Crystal  Case  Theory  Remark  Energy to remove that N from the film and insert it into the electrode [eV]
Al(111)/w-AlN(0001)/Al(111) capacitor in short circuit  8 cation planes thick, fcc Al strained to fit the film, abrupt single-domain model, polarized from bottom to top, with one N moved from the film's outermost layer into the electrode at the bottom interface, one per 58 Å², neutral cell  RPBE on r2SCAN+rVV10 geometries  not checked against measurements; an electrode reconstructed  1.53
(0001)-oriented wurtzite Al0.67Sc0.33N between short-circuited silicon-terminated CoSi2(111) electrodes  8 cation planes thick, ordered alloy with zigzag chains of the rarer cation, fluorite-type CoSi2 strained to fit the film, abrupt single-domain model, polarized from bottom to top, with one N moved from the film's outermost layer into the electrode at the bottom interface, one per 83 Å², neutral cell  PBEsol with a finer k-mesh on r2SCAN+rVV10 geometries  not checked against measurements; an electrode reconstructed  2.65